Within rev-vdW-DF2, the reaction Cu(hfac)2(g) + [Al(N(CH3)2)3]2(g) + 13/2 H2(g) → CuAl(s) + Al(N(CH3)2)2(hfac)(g) + 4 CH3NCH2(g) + CH3CCH(g) + C2H4(g) + 2 H2O(g) + 6 HF(g) (hfac: hexafluoroacetylacetonate) (remark: this method missed its lab check, putting depositions too far uphill) is found to have a ΔE_el for the reaction of 1.79 eV, a reaction Gibbs energy at 200 °C with all gaseous species at partial pressures of 1 bar of -3.94 eV, a reaction Gibbs energy at 300 °C with all gaseous species at partial pressures of 1 bar of -5.20 eV and a reaction Gibbs energy at 400 °C with all gaseous species at partial pressures of 1 bar of -6.44 eV.

One Ne atom in ZnSnO3 glass was studied in r2SCAN on r2SCAN+rVV10 geometries (remark: not checked against measurements; a learned potential made the glass; in some cells the energy may include a settling of the glass, or a lower site may be missing, or the gas only turns or shifts at the saddle), where its median percolation barrier for diffusion through 3 glass cells, each measured from its deepest site equals 1.59 eV.

Within r²SCAN, the recoil ejection of SiCl from the surface of H-terminated Si0.5Ge0.5(100)-(2×1), one H per dimer atom, with Cl replacing H at 3.3 nm⁻² (Si at z_top − 2.00 Å (z_top = highest atom), SiCl kicked as one unit along the outward normal, bonded to the surface via 2 Si-Si and 1 Si-Ge, A = 1.22 nm², T = 0 K) is found to have a mean Si-Si anchoring bond length, pre-kick of 2.35 angstrom, a bond length d_Si–Ge to the substrate before the impulse of 2.46 angstrom, a pre-kick Si-Cl bond length in the group of 2.08 angstrom and an initial net Bader charge of the group of -0.06 e.

Within GGA-PBEsol, the band of the symmetric C-H stretch of CH3 bonded to Ru (one mode per cell) at the reacting site after the step Pt(MeCp)Me3 → Pt(MeCp)Me2* + Me* on O/Ru(0001) at θ = 1/4 ML, hcp hollow sites, (2×2) (1.0 nm² supercell) (remark: not checked against measurements; the product may have lower forms) is found to have a surface-normal component of the infrared intensity per cell of 3.5 km/mol.